the aqueous cleavage of the Ga-As bond of Ga(OH)2(H2O)-AsH2 (a cluster model of GaAs) by OH⁻, no further explicit waters, etchant at 1 mol/L, hydrolysis / PBE0-D3(BJ)/SMD//B3LYP-D4 (remark: this method missed its lab check; includes the metal's uptake of water; the metal may hold too few waters; with so few waters the separated reactants lie too high, so the etchant seems too reactive) / Gibbs energy of the first transition state relative to the separated reactants (Ga-O forms and Ga-As breaks, 25 °C) 0.5 kJ/mol
Si2N2O on (001) silicon, N atom (bonded to 3 Si at 1.76 to 1.78 Å; 2.4 Å from the defect's centre; 0.2 Å into the Si from the interface) at an O vacancy (charge 0; 0.5 Å into the amorphous Si2N2O from the interface) in a stack / r2SCAN ΔSCF on HSE06 geometries (remark: atoms' shifts narrowly missed their lab check; one small model of the interface; includes this model's interface dipole) / core-level N 1s binding-energy shift (relative to the mean line inside the amorphous Si2N2O without the defect) -0.37 eV
reaction Ni(CH2CHCH2)(Cp)* → Ni(Cp)* + CH2CHCH2* on Si-terminated NiSi2(111) precovered with 5.2 CH3 per nm², 1.15 nm² surface supercell / optB88-vdW//rev-vdW-DF2 (remark: the same calculation in rev-vdW-DF2 missed its lab check on clean surfaces' barriers; DFT didn't follow the whole path) / activation barrier from the adsorbed reactant 0.50 eV / energy of the transition state relative to the gas-phase reactant -0.40 eV / energy of the transition state less that on the clean surface, both relative to the gas 1.19 eV
HfO2(-111) (monoclinic, hydroxylated, terminal OH 2.3/nm², bridging OH 2.3/nm²), band of the Si-H stretch of SiH bonded to Hf and two O (one mode per cell) at the reacting site after the step O-H* + SiH3(NSi2H6) → O-SiH3* + disilazane, 1.3 nm² supercell / rev-vdW-DF2 (remark: the product may have lower forms) / mean length of the stretching bonds 1.494 Å
interstitial C at the coincidence interface of C54 TiSi2(001) with Si-terminated 3C-SiC(111), one solute atom per 0.59 nm², matched at 3:7 surface cells, rotated by 10.7°, SiC strained by 1.6% and 1%, with a the shortest axis and c the longest / RPBE (remark: the same calculation in r2SCAN missed its lab check; an idealized interface, with no sites tried inside the SiC; on the faces it's nearly two separate defects) / Rice-Wang change in the work of separation per solute atom (negative if embrittling) (solute on the TiSi2 fracture surface) -0.33 eV
h-boron nitride, C replacing B paired with the N vacancy (C_B–V_N), experimental lattice parameters, charge state +1, Cs symmetry / PBEsol / mean distance from C to 2 N neighbours (for the defect's C) 1.339 Å
gaseous Sn(OtBu)3, name: tris(tert-butoxo)tin / G0W0@ωB97X-D3(BJ)//ωB97X-D3(BJ) (remark: not checked against measurements) / binding energy of occupied level 13 (counted from the highest, with levels of like energy grouped) 13.9 eV / binding energy of occupied level 14 (counted from the highest, with levels of like energy grouped) 14.4 eV / binding energy of occupied level 15 (counted from the highest, with levels of like energy grouped) 15.2 eV / binding energy of occupied level 16 (counted from the highest, with levels of like energy grouped) 15.7 eV / binding energy of occupied level 17 (counted from the highest, with levels of like energy grouped) 16.2 eV / binding energy of occupied level 18 (counted from the highest, with levels of like energy grouped) 18.0 eV
the gas-phase ligand exchange Rh(acac)(cod) + BCl3 → Rh(cod)Cl + BCl2OC(CH3)(CHC(CH3)(O)), acac: acetylacetonate, cod: 1,5-cyclooctadiene / ωB97X-D3(BJ) / reaction entropy at 298 K and 1 bar 18.5 J/(mol K) / zero-point contribution to the reaction enthalpy 2.9 kJ/mol
one adsorbed tantalum atom at a step with a triangular microfacet (B type) on the (0001) surface of osmium / transition-state theory on PBEsol with r2SCAN+rVV10's prefactor (remark: the same calculation in r2SCAN+rVV10 missed its lab check on barriers) / rate per path of descending the step by a hop (25 °C) 4.7e-08 s⁻¹ / rate per path of descending the step by a hop (100 °C) 0.00043 s⁻¹ / rate per path of descending the step by a hop (250 °C) 14 s⁻¹ / rate per path of descending the step by a hop (400 °C) 4400 s⁻¹
single Pd adatom at a densely packed step edge of Nb(110) / PBEsol / energy at the step's foot relative to the terrace -0.517 eV
amorphous oxide with a metal composition of In:Ga:Zn = 4:1:1, Zn atom (bonded to 4 O; 3.98 Å from the defect) at an O vacancy (charge +2; the missing O was bonded to 2 In and 1 Ga; nearest metals Ga at 2.2 Å, In at 2.3 Å, In at 2.4 Å, Zn at 3.0 Å and In at 3.0 Å) / r2SCAN (remark: not checked against measurements; a learned potential made the glass; includes a lasting rearrangement of the glass; without the cell's charged background, about 0.2 eV higher per unit of positive charge; with the core hole its sign may differ) / initial-state Zn 1s binding-energy shift (relative to its element's mean in the defect-free film) -0.06 eV / initial-state Zn 1s binding-energy shift (relative to the same atom without the defect) -0.28 eV
luzonite-type Ga0.75Al0.25As, Cl replacing As (Cl_As), ordered alloy / DD-RSH-CAM / distance from the Cl atom to its nearest neighbour, Al (charge +2) 2.36 Å / displacement of the Cl atom from the lattice site (charge +2) 0.14 Å / distance from the Cl atom to its nearest neighbour, Al (charge 0) 2.24 Å / displacement of the Cl atom from the lattice site (charge 0) 0.97 Å
polar orthorhombic (Pca21) Hf0.75Zr0.25O2 with Y on 12.5% of the cation sites and compensating vacancies on 3.12% of the O sites, zero stress, single Hf21Zr7Y4O62 SQS, single domain, axis 1 ∥ long axis, axis 3 ∥ P (fluorite reference) / r2SCAN (remark: not checked against measurements) / elastic constant C11 333 GPa / elastic constant C22 380 GPa / elastic constant C33 386 GPa / elastic constant C23 130 GPa / elastic constant C13 109 GPa / elastic constant C12 139 GPa
bare Cu(110) surface, ordered monolayer of the amine C4H11N (R-NH2 → RNH2*, R = butyl), areal density 4.46 nm⁻², 2-molecule supercell / optB88-vdW on rev-vdW-DF2 geometries (remark: not checked against measurements; noisy by about 0.05 eV) / work function of the uncoated surface 4.74 eV
rearranged amorphous SiO2 with free OH groups after adsorption of 2.8 HF/nm², removal of one surface atom as H2O(g), surface unit cell of 1.45 nm² / RPBE//r2SCAN+rVV10 (remark: not checked against measurements; a rebuilt layer, which a real surface needn't reach; an upper bound; one patch of a glass that a learned potential made) / removal energy (at the easiest site found, with any ligands taken from the surface) 0.33 eV
SiH2Cl2 oxidative addition at Ir(Me-amd)(CO)2 forming IrH(Me-amd)(SiHCl2)(CO)2 in the gas phase, Me-amd: N,N'-dimethylacetamidinate / ωB97X-D3(BJ) / Hirshfeld charge on the Ir in the first reactant 0.06 e / Si-H distance (reacting bond in the second reactant) 1.47 Å / Si-H Mayer bond order (reacting bond in the second reactant) 0.94 / Hirshfeld charge on the Si in the second reactant 0.35 e